r2SCAN+rVV10 run on NaBa2AlP3 (space group C2/m) finished: E_form = -1.07 eV/atom
r²SCAN run on Rh₉Ir₂Cu (space group P4/mmm, no. 123) finished: E_form = 0.01 eV/atom
r2SCAN+U run on CdNpTiO₆ (space group P3̄1c, no. 163) finished: E_form = -2.67 eV/atom
r²SCAN run on ScAsO₄ (space group Cmcm, no. 63) finished: E_form = -2.43 eV/atom
r²SCAN run on AgTiF₅ (space group C2/c, no. 15) finished: E_form = -2.96 eV/atom
r2SCAN+rVV10 run on C₁₀H₁₂MnN₆O₂Se₂ (space group P2₁/c, no. 14) finished: E_form = -0.17 eV/atom
r2SCAN+rVV10 run on Ba₃CeScS₆ (space group R3̄c, no. 167) finished: E_form = -2.46 eV/atom
r2SCAN+U+rVV10 run on CsZn₂CrI₈ (space group R3̄, no. 148) finished: E_form = -0.78 eV/atom
r2SCAN+rVV10 run on CsHg₂S₂Br (space group Pmmn, no. 59) finished: E_form = -0.77 eV/atom
r²SCAN run on NiPd₆In₅ (space group Immm, no. 71) finished: E_form = -0.47 eV/atom
r²SCAN run on CrRh₁₂Ir₃ (space group P4/mmm, no. 123) finished: E_form = -0.04 eV/atom
r²SCAN run on Gd₂PdSi₃ (space group P6/mmm, no. 191) finished: E_form = -0.93 eV/atom